rev-vdW-DF2 gives the surface reaction cyclo[CH(CH2CH3)CH2CH2CH2CH2](ads) → cyclo[C(CH2CH3)CH2CH2CH2CH2](ads) + H(ads) on Ni(111) (remark: not checked against measurements) an energy change of the surface reaction, each species adsorbed on its own of 0.45 eV. r2SCAN-D4/SMD//B3LYP-D4 predicts that the Si–N scission reaction between F⁻ and a water-solvated silicon nitride cluster (Si(NH2)3-NH2) (3 additional explicit water molecules, 1 M etchant, associative mechanism) (remark: this method missed its lab check; the change with temperature is unreliable; ωB97M-V's Si-N barriers are far below those from measured etch rates) has a base-10 logarithm of the per-bond Eyring rate in s⁻¹ at 80 °C and an etchant concentration of 1 mol L⁻¹ of 1.1. r2SCAN+rVV10 predicts that Re_6/Gr (lowest-energy structure lying parallel to the surface) has a shortest Re-Re internuclear distance in the cluster of 2.23 Å, a min. distance to a surface carbon atom of 2.10 Å, a Q_Bader of the cluster of 1.66 e, a total Hirshfeld spin moment of the cluster of 1.6 μB and an adhesion energy relative to the free cluster frozen in its supported geometry (positive = bound) of 2.44 eV. HSE06-D3(BJ)//r2SCAN+rVV10 gives the etch step CH2F2(g) → CH2F (on 1 Ge) + F (on 1 Ge) (CH2F2 breaking its C-F bond) on buckled-dimer p(2×2) phase of the pristine Ge(100) surface (simulation box with 1.28 nm² in-plane area) (remark: not checked against measurements) an activation barrier relative to the adsorbed reactants of 0.93 eV, a TS energy relative to isolated reactants of 0.66 eV, an Ea,rev of 2.15 eV and an overall Ea (max. rise from any state to a later state) of 0.93 eV. HSE06 on r2SCAN+rVV10 geometries gives tetragonal (P42/nmc) ZrO2 with Ce on 12.5% of the cation sites, with the dopants filling adjacent cation planes in turn, normal to the polar phase's c axis (stress-free, Zr28Ce4O64 cell) (remark: not checked against measurements) a highest occupied energy level vs. that of the polar Pca2_1 polymorph, aligned on the anions of -0.18 eV and a CBM relative to the polar Pca21 phase's CBM, anion-aligned of 0.01 eV. scalar-relativistic r2SCAN predicts that an isolated pair of neutral Al and Si atoms (lowest electronic state found, spin-unrestricted) has a difference between the numbers of majority- and minority-spin electrons at 0.125 Å of 3, a difference between the numbers of majority- and minority-spin electrons at 0.15 Å of 1, a difference between the numbers of majority- and minority-spin electrons at 0.2 Å of 1, a difference between the numbers of majority- and minority-spin electrons at 0.25 Å of 1, a difference between the numbers of majority- and minority-spin electrons at 0.3 Å of 1 and a difference between the numbers of majority- and minority-spin electrons at 0.45 Å of 1. ωB97X-D3(BJ) gives gaseous InCl2(SMe) (name: dichloro(methanethiolato)indium) a shortest centre–ligand In–Cl bond distance of 2.294 Å, a maximum centre-to-ligand In–Cl distance of 2.307 Å, an internuclear separation R(In–S) of 2.327 Å, a bond angle ∠(Cl–In–Cl) of 116 deg, a smallest angle between In–Cl and In–S bonds at the same In atom of 119 deg and a maximum bond angle θ(Cl-In-S) of 125 deg. HSE06 on r2SCAN geometries gives a Zn atom (bonded to 4 O; 3.71 Å from the defect) at interstitial H (charge +1; as a hydroxyl; nearest metals Ga at 2.4 Å, Zn at 2.5 Å, Ga at 2.7 Å, Ga at 2.8 Å and Zn at 2.8 Å) in amorphous Ga-Zn oxide (Ga:Zn = 2:1) (remark: such values missed their lab check; a learned potential made the glass) a C_Q (e²qQ/h) of ⁶⁷Zn of -30.3 MHz. r²SCAN predicts that an O atom (bonded to 1 In and 2 Ga; 3.42 Å from the defect) (the lower in shift of 2 such) at interstitial H (charge +1; as a hydroxyl; nearest metals In at 2.6 Å, In at 2.7 Å, In at 2.7 Å, In at 3.0 Å and Ga at 3.0 Å) in amorphous indium-gallium oxide (1:1 In:Ga) (remark: not checked against measurements; a learned potential made the glass; includes a lasting rearrangement of the glass; without the cell's charged background, about 0.2 eV higher per unit of positive charge; with the core hole its sign may differ) has an initial-state O 1s core-level shift (CLS) from the mean O binding energy in the defect-free film of 0.03 eV and a change in the atom's initial-state O 1s binding energy on introducing the defect of -0.12 eV. rev-vdW-DF2 predicts that CH3CO on W(110) has a minimum adsorbate–surface C–W distance of 2.15 Å, a minimum adsorbate–surface O–W distance of 2.06 Å, a d(C–H) in the adsorbate of 1.10 Å, a C-C bond length of the adsorbed species of 1.51 Å and a d(C–O) in the adsorbate of 1.47 Å. r2SCAN+rVV10 predicts that one Zr atom on a perfect hexagonal SiO2 bilayer sheet without a substrate (at the site of strongest binding) has a normal distance to the central plane of the 2D layer of 2.63 Å, a net atomic charge of Zr from Bader analysis of 1.34 e, a Hirshfeld magnetic moment of Zr of 1.67 μB, a total magnetization of 2 μB, a closest Zr–O distance of 1.96 Å and a closest Zr–Si distance of 2.70 Å. CCSD(T)//ωB97X-D3(BJ) predicts that the gas-phase ion-pair formation e⁻ + CH2Ph → C7H6⁺ (SMILES [CH]c1ccccc1) + H⁻ + e⁻ (parent molecule: benzyl radical) (remark: not checked against measurements) has a thermodynamic energy threshold E_thr at 0 K of 11.41 eV. rev-vdW-DF2 predicts that AlH3Cl(ads) → AlH2Cl(ads) + H(ads) on the Cu(111) surface has a breaking Al-H bond distance at the TS of 1.95 Å, a transition-state imaginary-mode wavenumber with immobile slab atoms, sign dropped of 181 1/cm, a net Bader charge on the adsorbate in the activated complex of -0.10 e and a ZPE difference between transition state and initial state of -0.06 eV. r2SCAN+rVV10 predicts that one Mo atom on free-standing graphene with a trivacancy (remark: this method missed its lab check) has an E_bind at the most favourable binding site, free-atom reference, positive when bound of 7.75 eV, a formation energy at the most stable site, referenced to bulk Mo of -1.76 eV and an energy of the lowest-energy site referenced to the adatom on the pristine sheet of -7.46 eV. HSE gives interstitial Au in wurtzite ZnO [P63mc] (with the pure elements as reservoirs) (remark: a lower state may be missing; not checked against measurements) a formation energy (EF = Eg/2) of 3.73 eV, a q minimizing the formation energy E_f(q) at EF = Eg/2 above the VBM of 1 e and a defect formation energy at the valence band maximum (q = +1) of 2.46 eV. r2SCAN+rVV10 gives a single Mo adatom on the Ru_0.75Sb_0.25 top layer of Ru(0001) (remark: not checked against measurements; the program warned about an electronic state; the slab's magnetism may be an artefact; the added element's arrangement is assumed) a minimum activation energy for surface diffusion by hopping of 1.109 eV and a barrier for replacement of a surface-layer atom by the adatom (exchange process) of 0.924 eV. PBEsol (partly with r2SCAN force constants) + T-matrix and Boltzmann transport gives an antimony-on-arsenic substitution (Sb(As)) in GaAs (charge state q = 0) (remark: the same calculation in r2SCAN missed its lab check) a concentration of defects at which the phonon thermal conductivity at 300 K falls by 10% of 3.9e+19 cm^-3 and a concentration of defects at which the phonon thermal conductivity at 300 K falls by 50% of 8.7e+20 cm^-3. RPBE//r2SCAN+rVV10 predicts that the ligand transfer F* + SiHCl(CH3)2 → Cl* + SiHF(CH3)2, which hands Cl to a top In atom (originally bonded to 6 F) on InF3(01-12) (1.17 nm² cell) (remark: not checked against measurements) has an initial-state adsorption energy E_ads (negative values indicate binding) of 0.28 eV, an overall reaction energy, separated reactants to separated products of -0.55 eV, an energy of the adsorbed products relative to the separated reactants, before desorption of -0.33 eV and an E_des(product) of -0.22 eV. r²SCAN gives an O atom (bonded to 1 In and 2 Zn; to 2 In and 2 Zn without the defect; 3.87 Å from the defect) at interstitial H (charge +1; as a hydroxyl; nearest metals Zn at 2.4 Å, Zn at 2.6 Å, Zn at 2.6 Å, In at 2.7 Å and In at 2.8 Å) in amorphous indium-zinc oxide (1:2 In:Zn) (remark: such values missed their lab check; a learned potential made the glass) a ¹⁷O NMR quadrupolar coupling parameter C_Q of 2.21 MHz and an EFG asymmetry parameter η of 0.20. HSE06 on r2SCAN+rVV10 geometries predicts that polar orthorhombic (Pca21) HfO2 (clamped to the polar phase's (101) plane at -2% biaxial strain, in its own lowest orientation) (remark: not checked against measurements) has a ΔE relative to the polar Pca2_1 film of 0.0 meV per formula unit. r2SCAN+rVV10 predicts that CHF3 on clean amorphous InGaZnO4 (intact molecule, surface coverage 0.86 nm^-2) (remark: one small patch, and a learned potential made the glass) has a q_ads (Bader, net) of -0.02 e and a vacuum level shift upon adsorption of -0.13 eV. harmonic transition-state theory on rev-vdW-DF2 predicts that the reaction SiCl4* → SiCl3* + Cl* on Si-terminated NbSi2(10-12) (remark: this method missed its lab check on barriers) has a log10(k1/s⁻¹), forward step, T = 200 °C of 7.6, a log10(k1/s⁻¹), forward step, T = 300 °C of 8.4, a log10(k1/s⁻¹), forward step, T = 400 °C of 9.0, a lg(k_rev/s⁻¹) at 300 °C, site-normalised, unit coverages of -1.8 and a log10 γ at 300 °C, γ = reaction probability per gas-surface collision of -4.1. CCSD(T)//ωB97X-D3(BJ) gives the gas-phase dissociation Si(OMe)(OEt) → Si(OMe) + OEt (remark: not checked against measurements; a structure keeps a stray imaginary mode) a bond dissociation energy D_0 of 4.82 eV. r²SCAN predicts that a platinum-on-silicon substitution (Pt(Si)) in alpha-quartz SiO2 (lowest-energy configuration for each charge state) (remark: the spin is unsure; the supercell may bias an open shell's anisotropy; not checked against measurements) has a rate of change of the formation energy with equibiaxial tensile strain in (001), charge +1, Fermi level at the top of the valence band of 66 meV/%, a lowest slope of formation energy vs. tensile strain among defect orientations, uniaxial stress along [100], charge +1, Fermi level at the valence band maximum of -8 meV/% and a max ∂E_form/∂ε for [100] uniaxial stress, tension positive, maximum taken over orientations, charge state q = +1, εF = VBM of 47 meV/%. r2SCAN+rVV10 gives Ru/Co(0001) (single Ru adatom, 0.25 ML N) (remark: this method missed its lab check on metal adatoms; the added element's arrangement is assumed) an Ead, free-atom reference (negative for exothermic adsorption) of -5.679 eV. RPBE gives a single Mo self-adatom on Mo(110) under 3% biaxial tension (remark: not checked against measurements) a minimum activation energy for surface diffusion by hopping of 0.573 eV. HSE gives vacancy-mediated iron diffusion on the aluminum sublattice in AlN (path: the lowest for long-range travel within one plane, charge -3) (remark: a rival form or path lies close; the supercell may bias an open shell's anisotropy; not checked against measurements) a lowest eigenvalue of the saddle-point elastic dipole tensor relative to the orientation-averaged ground state (positive for lattice expansion) of -15.7 eV, a middle principal value of the elastic dipole difference between the transition state and the orientational average of the ground state, positive for expansion of -1.5 eV and a maximum eigenvalue of the elastic dipole difference P_saddle − ⟨Pgs⟩, with ⟨ ⟩ the average over orientations (positive = expansive) of 3.6 eV. binary-encounter-Bethe (BEB) theory on Hartree-Fock orbitals with an ωB97M-V threshold predicts that gaseous TiCpF2 (name: (cyclopentadienyl)difluorotitanium) (remark: not checked against measurements; Hartree-Fock's electronic state may differ from DFT's) has a peak value of the total electron ionisation cross-section Q_ion of 15.0 Å² and an incident electron energy at maximum ionization cross section of 86 eV. r2SCAN+rVV10//rev-vdW-DF2 predicts that the reaction cyclo[CCH(O)CH2CH2CCHCH2CH2]* + O* → cyclo[CCH(O)CH2CH2CCHCH2CH]* + OH* on Rh(211) (remark: not checked against measurements; the slab's lower magnetic state isn't used) has an energy change of the surface reaction, each species adsorbed on its own of -0.69 eV. TASK on r2SCAN geometries predicts that Nb-doped SnO2 (P42/mnm, 6.25% of Sn sites substituted, 1.7×10²¹ cm⁻³) (neutral dopants on a regular lattice, r2SCAN cell of the dopant-free crystal, SOC off) (remark: not checked against measurements; dopant states pin the Fermi level, so the carrier count is an estimate) has a spin magnetic moment per dopant atom of 0.95 μB, a magnetisation projected onto the Nb atom of 0.76 μB and a magnetic moment on the nearest neighbors of Nb of -0.13 μB. LAK on r2SCAN geometries predicts that an O atom (bonded to 3 Ga; 3.05 Å from the defect) (the higher in coupling of 2 such) at an O vacancy holding one H (charge +1; as H on metal; the missing O was bonded to 2 Ga and 2 Zn; nearest metals Ga at 1.9 Å, Zn at 2.0 Å, Zn at 2.3 Å, Ga at 2.4 Å and Ga at 3.2 Å) in amorphous Ga-Zn oxide (Ga:Zn = 5:1) (remark: such values missed their lab check; a learned potential made the glass) has a ¹⁷O NMR quadrupolar coupling parameter C_Q of 5.55 MHz. ωB97M-V/C-PCM//B3LYP-D4 predicts that the aqueous cleavage of the Nb-N bond of NbO(OH)2-NHNbO(OH)2 (a cluster model of the oxidised surface of a nitride of Nb) by H3PO4 (3 further explicit waters, etchant at 1 mol/L, a path on which the metal first binds the new group) (remark: this method missed its lab check; includes the metal's uptake of water; the metal may hold too few waters; forms with a further bridge, which can be much lower, were left out) has a complexation free energy at 25 °C (reactant complex minus separated reactants) of -20.5 kJ/mol, a ΔG of TS1 for Nb-O bond formation at 25 °C with respect to the separate reactants of -12.2 kJ/mol, a G(first intermediate) − G(separated reactants) at 25 °C (intermediate with the bond intact and a new non-water group on the metal) of -21.6 kJ/mol, a ΔG‡(TS2, H transfer) measured from the separated reactants at 25 °C of -19.7 kJ/mol, a G_rel of intermediate 2 after coordination of a new non-water ligand to the metal and before bond cleavage (25 °C, reference: separated reactants) of -100.0 kJ/mol and a ΔG(isolated reactants → TS3) at 25 °C with the Nb-O bond forming in TS3 of -73.7 kJ/mol.